DFT results

* HfTiSn2S8 [C2/m]: DFT (PBE) formation energy -0.9 eV/atom
* ZrSSe [P3m1], two-dimensional crystal, 3 ML: HSE06@PBE (remark: doubtful: differences from other cells or methods may come from unequal k-meshes, smearings or other settings) computed band gap 1.3 eV [measured: ZrSSe (P-3m1): band gap 1.46 eV (single crystal, n-type, approximate)]
* Cu2TlTe2 [I4/mmm], (101) facet, 3.9 Å thick layer: DFT (PBE) mean distance to the nearest neighbour 2.635 Å, distance between the film's outermost nuclei 2.677 Å, shortest distance between two atoms 2.370 Å
* GeSiN2O [Cm], neutral N vacancy (next to 1 Ge and 2 Si), 30-atom cell: DFT (PBEsol) mean outward shift of the defect site's first shell of neighbours -0.065 Å, largest shift of a host atom 0.420 Å
* MnFeP2S6 [C2], two-dimensional crystal, 2 ML: rev-vdW-DF2 magnetic moment 0.8 μB/atom
* SnSi3Ge4 [P3m1], Bi substituting for Sn, 1 in 4: DFT (PBEsol) substitution energy 0.9 eV
* TaNbO5 [Cm], (010) facet, 5.8 Å thick layer: DFT (PBE) ionization potential 6.2 eV
* CdHgZnTe3, slab model of the (010) surface, ~9 Å thick ({100} of the parent tetragonal lattice), outermost Te replaced by Se: HSE06@PBE ionization potential 5.8 eV
* InMnO3 [P63/mmc], neutral O vacancy (4-fold site), 30-atom cell: DFT (PBEsol) (remark: not the ground state) density of states within about 0.4 eV of the Fermi level 0.190 states/eV per atom, spin polarisation near the Fermi level 13.59 %, net spin moment of the cell 22.79 μB, largest spin moment on one atom 3.760 μB
* Na4LiF5 [R-3m], K-for-Na substitution (site 1 of 2), 1/12 substitution: PBE0@PBE computed widest gap near the Fermi level 9.401 eV, computed gap between filled and empty levels 9.401 eV
* TiZrN2 [P4/mmm], (110) surface, 11.0 Å film: DFT (PBEsol) work function 2.5 eV
* Hf2CN [Pmmn], (010) facet, 9.2 Å thick layer: r2SCAN meta-GGA (remark: doubtful: it includes the strain energy of another functional's geometry) surface energy 1.8 J/m2